Calculated properties

Sc<sub>2</sub>Ge<sub>2</sub>Te<sub>5</sub> (space group P-3m1, No. 164), neutral Ge vacancy, 36-site supercell, all Δμ = 0 relative to the elemental phases
functional: rev-vdW-DF2
formation energy: 0.24 eV

WSeTe (space group Pm), neutral W vacancy (next to 5 Se and 1 Te), 24-atom cell, from the pure elements
functional: optB88-vdW
remark: doubtful: it includes the strain energy of another functional's geometry
formation energy: 3.31 eV

BiSb<sub>3</sub>SeTe<sub>5</sub> (space group Cm, No. 8), neutral Se on the Sb site (site 2 of 3), 30-site supercell, all Δμ = 0 relative to the elemental phases
functional: rSCAN
remark: doubtful: it includes the strain energy of another functional's geometry
formation energy: 1.38 eV

titanium orthosilicate (TiSiO<sub>4</sub>) (space group P2, No. 3), neutral O vacancy (site 4 of 6), 36-site supercell, all Δμ = 0 relative to the elemental phases
functional: AM05
formation energy: 4.96 eV

GST124 (GeSb<sub>2</sub>Te<sub>4</sub>) (space group R3m, No. 160), neutral Ge vacancy, 28-site supercell, all Δμ = 0 relative to the elemental phases
functional: rev-vdW-DF2
formation energy: 1.04 eV

β-lithium nitride (space group P6<sub>3</sub>/mmc, No. 194), neutral Li on the N site, lithium-rich, 24 atoms/cell
functional: GGA-PBE
remark: doubtful: it includes the strain energy of another functional's geometry
formation energy: 5.26 eV

Au5Sn (space group R32), neutral Au vacancy (next to 9 Au and 3 Sn), 24-atom cell, Au-rich
functional: r²SCAN
remark: doubtful
formation energy: 0.18 eV

Mg<sub>2</sub>Zn<sub>5</sub>O<sub>7</sub> (space group R3m, No. 160), neutral Zn on the Mg site (site 1 of 2), 42-site supercell, all Δμ = 0 relative to the elemental phases
functional: r²SCAN
formation energy: 2.37 eV

ordered InSb<sub>0.75</sub>As<sub>0.25</sub> (space group P-43m, No. 215), neutral In vacancy, 32-site supercell, all Δμ = 0 relative to the elemental phases
functional: PET-OMat-S (machine-learned potential)
formation energy: 2.23 eV

corundum-type gallium(III) oxide, neutral O vacancy, gallium-rich, 40 atoms/cell
functional: PBE+D3
remark: doubtful: it includes the strain energy of another functional's geometry
formation energy: 1.47 eV

Ge3STe2 (space group Cm), neutral Te vacancy (site 2 of 2), 24-atom cell, from the pure elements
functional: PET-OMat-S (machine-learned potential)
formation energy: 2.13 eV

TiAl3 (space group Cmmm), neutral Al-on-Ti antisite, 36-atom cell, Ti-rich
functional: GGA-PBEsol
formation energy: 1.41 eV

GaAl<sub>2</sub>PAs<sub>2</sub> (space group P3m1, No. 156), neutral Ga vacancy, 24-site supercell, all Δμ = 0 relative to the elemental phases
functional: PBEsol+D3(BJ)
remark: doubtful: it includes the strain energy of another functional's geometry
formation energy: 3.60 eV

WMoS<sub>3</sub>Te (space group P3m1, No. 156), neutral Te vacancy (site 2 of 2), 36-site supercell, all Δμ = 0 relative to the elemental phases
functional: MACE-MPA-0+D3(BJ) (machine-learned potential)
formation energy: 1.19 eV

TaWTe<sub>4</sub> (space group P-6m2, No. 187), neutral Te vacancy (next to 3 Ta), 24-site supercell, all Δμ = 0 relative to the elemental phases
functional: rev-vdW-DF2
formation energy: 2.38 eV

GeSi2N4 (space group Pm), neutral N vacancy (site 6 of 8), 28-atom cell, from the pure elements
functional: GGA-PBE
remark: doubtful: it includes the strain energy of another functional's geometry
formation energy: 4.09 eV